[r²SCAN] Sr2InGaO5 [Cmc2_1, No. 36]: Ga 4p PDOS per atom integrated over occupied states = 0.8, centroid of the occupied Ga 4p PDOS (E_VBM = 0) = -3.08 eV, O 2p PDOS per atom integrated over occupied states = 5.1, centroid of the occupied O 2p PDOS (E_VBM = 0) = -1.60 eV